Simulation summary

r2SCAN+rVV10 predicts that Tl₃Sm₂TbS₆ in #12 has an electron density of states mass of 3.6 m_e, an effective density of conduction states at 300 K of 1.7e+20 per cm³, a distance to the next conduction band of 0.08 eV, a hole mass of 0.36 m_e, a hole density of states mass of 0.38 m_e and an effective density of valence states at 300 K of 6e+18 per cm³.
DFT (r2SCAN) predicts that YFeRuSi2 in I-4m2 has a mean spins with what they induce (Fe) of 2.45 μB.
r2SCAN+rVV10 predicts that K₂Ti₂Se₅ in #15 has a distance to the next valence band of 0.00 eV.
hybrid DFT (HSE06) gives LaNpN₂Te in #63 a calculated least direct gap of 1.16 eV.
r2SCAN+rVV10 shifted to the HSE06 gap gives HgZn₂Se₃ in #9 a refractive index at long wavelengths of 2.69, an electronic permittivity of 7.23, a refractive index at 589 nm of 2.92, a birefringence at long wavelengths of 0.041, a birefringence at 589 nm of 0.055 and an onset of direct absorption at 1 per μm of 1.48 eV.
hybrid DFT (HSE06) gives ZrOF₂ in #52 a calculated least direct gap of 6.32 eV and a calculated band gap with spin-orbit coupling of 6.32 eV.
r2SCAN+U predicts that SrVMoO₆ in #1 has a hole mass (at 7° from [110]) of 8.3 m_e, a hole mass (at 7° from [1−10]) of 24 m_e and a hole mass (at 7° from the normal to the ab plane) of 46 m_e.
r2SCAN+rVV10 gives Ag₄Sn₂Te₅ in #166 a mean interband ε2 from 800 to 2500 nm of 17.
r2SCAN+U predicts that Bi₁₁Co₂O₂₀ in #1 has an elastic constant (C44) of 25.7 GPa, an elastic constant (C55) of 38.2 GPa, an elastic constant (C66) of 34.0 GPa, an elastic constant (C14) of 3.1 GPa, an elastic constant (C15) of 4.2 GPa and an elastic constant (C16) of 0.9 GPa.
DFT (r2SCAN) predicts that ScRh₃B₄ in #176 has a plasma frequency of 1.79 eV, a rms Fermi velocity of 3.32 ×10⁵ m/s, a resistivity times mean free path of 57.5 ×10⁻¹⁶ Ω m², a lowest plasma frequency of 1.42 eV, a highest plasma frequency of 2.36 eV and a resistivity times mean free path along best axis of 36.4 ×10⁻¹⁶ Ω m².
r2SCAN+rVV10 predicts that Ag₂WS₄ in #121 has an energy above hull of 106 meV/atom, a cohesive energy of 4.21 eV/atom, a density of 5.23 g/cm³ and a formation energy with spin-orbit coupling of -0.334 eV/atom.
DFT (r2SCAN) predicts that Mn₄Co₃Rh in #139 has an electrons per atom (filled shells, Mn 3d) of 5.7, a band centre from the Fermi level (filled shells, Mn 3d) of -2.18 eV, an electrons per atom (filled shells, Co 3d) of 7.9, a band centre from the Fermi level (filled shells, Co 3d) of -1.73 eV, an electrons per atom (filled shells, Rh 4d) of 8.3 and a band centre from the Fermi level (filled shells, Rh 4d) of -3.03 eV.
hybrid DFT (HSE06) gives Ni(NO₃)₂·6H₂O in #2 a sizes of the largest moments within atomic spheres (Ni) of 1.74 μB.
r2SCAN shifted to the HSE06 gap predicts that Ca₃Ce₂HfP₆ in #12 has a calculated onset above band gap of 0.70 eV, an onset of direct absorption at 10 per μm of 1.55 eV, a direct absorption at 589 nm of 60 per μm and an efficiency of an ideal solar cell 0.5 μm thick by direct absorption of 13.4 %.
r2SCAN+rVV10 shifted to the HSE06 gap predicts that CsCuZrSeS2 in Cmcm has a refractive index at long wavelengths of 2.68, an electronic permittivity of 7.19, a refractive index at 589 nm of 3.11, a birefringence at long wavelengths of 0.514, a birefringence at 589 nm of 0.963 and an onset of direct absorption at 1 per μm of 1.24 eV.
DFT (r2SCAN) predicts that RbK(BH₄)₂ in #166 has a hole mass (in the ab plane) of 5.1 m_e and a hole mass (along c) of 8.7 m_e.